Simulation summary

Crystal  Space group  System  Method  Remark  Upper limit of the stable charge-state range [e]
orthorhombic silicon carbodiimide nitride (Si2CN4)  Aea2  interstitial copper atom  DD-RSH-CAM  a lower state may be missing; a further charge may be stable; this method missed its lab check  2